DFT results

When MgSe [Cm] is calculated with AM05, the hole mass (harmonic mean over directions) is 0.566 m_e.